Calculated properties

| Crystal | Space group | Case | Theory | Near-Fermi-level density of states (DOS, window half-width ≈ 0.4 eV) [states/eV per atom] |
|---|---|---|---|---|
| InIr$_{2}$Mg | Fm$\bar{3}$m | neutral Mg on the In site (MgIn), 32-atom cell | GGA-PBEsol | 0.449 |
| Ba3CaAu | Pm-3m | - | r²SCAN | 1.298 |